Simulation summary

transition-state theory on r2SCAN+rVV10 gives the reaction MoO2Cl2 → MoO2Cl* + Cl* at a full inhibitor layer of pyridine (bound by pyridine → C5H4N* + ½ H2; 4.2 per nm²) on Pt (111), bare (lateral cell area 1.67 nm², under 10 Pa of gas) (remark: not checked against measurements; from a constrained structure, not a true saddle; the adsorbed precursor is ionized, so this holds only at about one per cell; the inhibitors move aside, over an unknown barrier; the product can fall back, so it assumes a further step that takes 1 s; the top may be a constrained point on the way into the layer; with estimated vibrations) a log10 of the net rate per site in s⁻¹, ignoring competing reactions (250 °C) of -5.1, a log10 of the net rate per site in s⁻¹, ignoring competing reactions (400 °C) of -6.9 and a log10 of the net rate per site in s⁻¹, ignoring competing reactions (550 °C) of -7.9.